- the aqueous cleavage of the Si-O bond of SiF3-OSi(NH2)3 (a cluster model of silicon oxynitride) by HF2⁻, 3 further explicit waters, etchant at 1 mol/L, associative path: r2SCAN-D4/SMD//B3LYP-D4 (remark: this method missed its lab check) Gibbs energy of the seventh transition state relative to the separated reactants (Si-O breaks, 25 °C) -19.3 kJ/mol, Gibbs energy of the product complex relative to the separated reactants (25 °C) -63.1 kJ/mol
- H3O⁺-promoted hydrolysis of the Si–N bond of the Si3N4 model cluster Si(NH2)3-NHSiH3 in water, 3 further explicit waters, etchant at 1 mol/L, associative path: LC-ωPBE-D3(BJ)/SMD//B3LYP-D4 (remark: this method missed its lab check) Gibbs energy of the seventh transition state relative to the separated reactants (Si-N breaks, 25 °C) -53.6 kJ/mol, Gibbs energy of the product complex relative to the separated reactants (25 °C) -113.3 kJ/mol
- aqueous cleavage of the Si-N bond of Si(NH2)3-N(SiH3)2 (a cluster model of silicon nitride) by water (helped by NH4⁺), 3 further explicit waters, etchant at 1 mol/L, associative path: LC-ωPBE-D3(BJ)/SMD//B3LYP-D4 (remark: this method missed its lab check) Gibbs energy of the seventh transition state relative to the separated reactants (Si-N breaks, 25 °C) 17.4 kJ/mol, Gibbs energy of the product complex relative to the separated reactants (25 °C) -64.8 kJ/mol
- hydrolytic Si–N scission mediated by aqueous H3PO4 in a Si(NHSiH3)2F-NHSiH3 cluster representing silicon nitride, 3 further explicit waters, etchant at 1 mol/L, associative path: r2SCAN-D4/SMD//B3LYP-D4 (remark: this method missed its lab check) Gibbs energy of the seventh transition state relative to the separated reactants (H transfer, 25 °C) 3.5 kJ/mol, Gibbs energy of the seventh intermediate relative to the separated reactants (adduct, 25 °C) 6.1 kJ/mol, Gibbs energy of the eighth transition state relative to the separated reactants (Si-N breaks, 25 °C) 19.2 kJ/mol, Gibbs energy of the product complex relative to the separated reactants (25 °C) -33.5 kJ/mol